Computed values

Q: What does r2SCAN+rVV10 give for the etch step (*O)TiF3 + HF(g) → *OH + TiF4(g) (HF breaking the last Ti-O back bond; once the site has reacted with 2 HF; Ti in place of the reacting Si atom; the site also has a dative bond to *OH) on α-cristobalite SiO2(101) with 4.9 single silanols per nm² (1.63 nm² cell)?
A: The zero-point correction to the activation barrier (from the adsorbed state) is -0.05 eV, the zero-point correction to the transition-state energy (relative to the separated reactants) is 0.04 eV, the zero-point correction to the adsorption energy before reaction is 0.08 eV and the zero-point correction to the reaction energy (from the separated reactants to the separated products) is 0.03 eV.

Q: What does r2SCAN+rVV10 give for the etch step Cl(g) → Cl (on the site's own Si), with none of the surface's bonds parted (the first reaction of Cl• near the Si-Si back bond of (*Si)3SiCl) on mono-H-terminated Si(111), one H per top-layer Si (surface area of 1.15 nm² per cell) (remark: a structure isn't fully relaxed; its electronic state is in doubt; the etchant has already bound at the start; the saddle may be that of another motion)?
A: The zero-point correction to the activation barrier (from the start of the path) is -0.02 eV.